1. cubic HgF2 (#225), on the lattice of CdF2: PET-OMAD-S (machine-learned potential) isotropic shear modulus μ (Hill approximation) 17.90 GPa, E_VRH 51.78 GPa, elastic stiffness coefficient c11 201.7 GPa, elastic stiffness coefficient c12 142.2 GPa, elastic stiffness coefficient c44 12.57 GPa, νH 0.447
2. orthorhombic Sc3YAl2N6 (#25): MACE-MPA-0 (machine-learned potential) V/N 11.1 Å^3/atom
3. tetragonal BaSrTi2O6 (#123), P4/mmm order with 67% unlike pairs: PET-OMat-S (machine-learned potential) relative energy vs. Fm-3m ordering -2.647 meV per atom
4. Ge4S3Se5 (C2), +2% biaxial strain in the (001) plane, other dimensions held: PBE (remark: doubtful) average electron effective mass 0.41 m_0
5. triclinic Zr2Br3Cl5 (#1), +2% biaxial strain in the (001) plane: LDA strain energy 2.069 meV per atom, average in-plane stress (tensile positive) 0.581 GPa
6. rhombohedral ScYO3 (#155): LDA (remark: doubtful: it includes the strain energy of another functional's geometry) E_f -3.87 eV/atom
7. rhombohedral In3Al2As5 (#160), +2% biaxial strain in the (0001) plane: PBEsol strain energy 7.936 meV per atom, average in-plane stress (tensile positive) 2.388 GPa
8. rhombohedral InScSe3 (#167): SevenNet-l3i5 (machine-learned potential) B0 46 GPa
9. monoclinic HfTi5C3N3 (#8), +2.4% biaxial strain in the (100) plane: PBEsol V/N 10.4 Å^3/atom
10. B2 TiRu (#221), -2.4% uniaxial strain along [110]: PBE density 8.542 g/cm3, mean nearest-neighbor separation 2.628 angstrom, min. Ru–1NN distance 2.628 angstrom, distance from Ru to its farthest first-shell neighbor 2.691 angstrom, mean strain normal to the load axis 0.776 %
11. rock-salt CsF (Fm-3m), +3% biaxial strain in the (001) plane: PBEsol density 4.601 g/cm3, mean nearest-neighbor separation 2.925 angstrom, min. F–1NN distance 2.925 angstrom, distance from F to its farthest first-shell neighbor 3.061 angstrom, strain along the (001) plane normal -1.599 % [observed: unstrained CsF (NaCl structure, Fm-3m): density = 4.638 g/cm³ (298 K, X-ray density, X-ray diffraction)]
12. monoclinic SnSi3C2Ge2 (#8), -0.5% biaxial strain in the (001) plane: GFN1-xTB (tight binding) V/N 16.8 Å^3/atom